Computed values

With DFT (r2SCAN), we obtain for VWSi2 (space group Pmma) (remark: the magnetic order is undecided) a largest atomic magnetic moment of 0.91 μ_B, a volume magnetization μ0M of 0.08 T, an abs(P(EF)) of 5 % and an energy by which FM order is favored over the best competing order of 0.0 meV per magnetic atom.
Calculations on tetragonal Y2ScNi2Bi5 (space group I-42d) with r2SCAN+rVV10 yield a magnetic moment per atom of 0.00 Bohr magnetons per atom.
With DFT (r2SCAN), we obtain for monoclinic Ni7Fe10O24 (space group C2/m) a largest atomic magnetic moment of 3.69 μ_B and an energy by which FM order is favored over the best competing order of -261 meV per magnetic atom.
With DFT (r2SCAN), we obtain for orthorhombic VCr2C (space group Cmcm) a ΔEf of -0.10 eV per atom.
With r2SCAN+rVV10, we obtain for the (310) surface of CuV2S4 (space group Fd-3m) a surface energy per unit area of 0.82 J m⁻².
Calculations on monoclinic Hf2TiO5 (space group P2_1/c) with r2SCAN+U yield a calculated band gap Eg of 0.96 eV.
Calculations on trigonal CuPtSe2 (space group P3m1) with r2SCAN+rVV10 yield a ΔEf of -0.07 eV per atom.
With r2SCAN+rVV10, we obtain for tetragonal Cu3In2Sb4 (space group P4/mmm) a volume per atom of 22.2 Å3/atom.
Calculations on Nb2CuAl3 (space group P63/mmc) with DFT (r2SCAN) yield a ΔEf of -0.48 eV per atom.
With r2SCAN+rVV10, we obtain for orthorhombic Ge5OSe4 (space group Pnma) a ΔEf of -0.35 eV per atom.
With r2SCAN+rVV10, we obtain for Fr6Te2S (space group P-62m) a ΔEf of -1.18 eV per atom.
With hybrid DFT (HSE06), we obtain for orthorhombic LiWSbO6 (space group Pbcn) a volume per atom of 11.4 Å3/atom.
Calculations on orthorhombic LaCo2As3 (space group Pbcm) with r2SCAN+rVV10 yield a ΔEf of -0.66 eV per atom.
Calculations on tetragonal NaLiS (space group P4/nmm) with hybrid DFT (HSE06) yield a volume per atom of 17.4 Å3/atom.
With r2SCAN+rVV10, we obtain for monoclinic Bi2NbO5 (space group P2/c) a density ρ of 8.07 g/cm3, a formation energy ΔEcp relative to the most competing phases of 36 meV per atom, a cohesion energy of 5.28 eV per atom and a total density of states (TDOS) at EF of 0.03 per eV per atom.
With DFT (r2SCAN), we obtain for monoclinic Rb3MnGa2O6(OH)4 (space group P2) a magnetic moment per atom of 0.00 Bohr magnetons per atom.